DFT results

r²SCAN+rVV10 on r²SCAN geometries run on single Sn impurity atom in glassy SiO2 with 1 OH group to 6 Si, Fermi level at mid-gap (remark: not checked against measurements; the glass is a bond-switching model; no lower charge was tried) finished: energetically favoured charge state = 0.00 e
r²SCAN+rVV10 on r²SCAN geometries run on an extra Pt atom in hydrogenated amorphous silicon carbonitride (SiCN:H) with 39% H, Fermi level at mid-gap (remark: not checked against measurements; the glass is a bond-switching model) finished: energetically favoured charge state = 0.00 e
HSE06 on r²SCAN geometries run on AlN (space group P63mc), C on N's site at the threading mixed (a+c) dislocation, Burgers vector 1/3⟨11-23⟩, line along [0001], glide plane (1-100), lowest core structure found, one defect per 10.0 Å of line (remark: not checked against measurements) finished: stable q (core site, E_F − E_V = E_g/2) = -1 e, ground-state charge of the defect in bulk material away from the dislocation, E_F at the middle of the band gap = -1 e, core-site defect level (+1/0) above bulk E_v = 2.38 eV, core-site defect level (0/-1) above bulk E_v = 2.52 eV, charge transition level ε(+1/0) in the bulk, relative to the VBM = 0.68 eV, charge transition level ε(0/-1) in the bulk, relative to the VBM = 1.67 eV
PBEsol on r²SCAN geometries run on Ge interstitial in a-La2O3, Fermi level at mid-gap (remark: not checked against measurements; a learned potential made the glass; this method may prefer other sites) finished: energetically favoured charge state = 2 e